formula; symmetry; functional; calculated band gap [eV]
Cl8 Fe2 Hg1; C2/m, monoclinic; r2SCAN+U+rVV10; 2.4
Mn4 Ni1 O8; C2/m, monoclinic; DFT-HSE06; 0.0
BaSn3S4; Cmcm; DFT-HSE06; 0.6
Mn1 Ni1 O9 P2 Zn1; Pnma, orthorhombic; DFT-HSE06; 2.7
Gd3CoGe2; Pnma; DFT-HSE06; 0.0
Al2 Au3 La1; Cmmm, orthorhombic; DFT-r2SCAN; 0.0
Ir1 Mg3 Pt2; P4/mmm, tetragonal; DFT-r2SCAN; 0.0
CaMnO(BO3); Pnma; DFT-HSE06; 3.5